Simulation summary

We ran r2SCAN+SOC on a (100)-oriented surface of YPd₃Au₄ in Immm (thickness t = 9.9 Å) and found that its vacuum work function is 4.5 eV.